DFT results

r2SCAN run on orthorhombic Si2 Ti1 in Cmcm, No. 63, tungsten on the titanium site (remark: not checked against measurements) finished: formation energy relative to the most stable W site in the extreme Ti-rich limit, where a native defect has zero formation energy = 0.24 eV, formation energy relative to the most stable W site in the extreme Si-rich limit, where a native defect has zero formation energy = 0.00 eV, relative formation energy of W (most stable site = 0) at chemical potentials midway between the two limits = 0.00 eV
r2SCAN run on CuAl in C2/m, W on Al's site, the 4i Al site whose nearest neighbor is Cu at 2.50 Å, cell with β = 125° (remark: not checked against measurements) finished: formation energy relative to the most stable W site in the extreme Cu-rich limit, where a native defect has zero formation energy = 1.23 eV, formation energy relative to the most stable W site in the extreme Al-rich limit, where a native defect has zero formation energy = 2.14 eV, relative formation energy of W (most stable site = 0) at chemical potentials midway between the two limits = 1.69 eV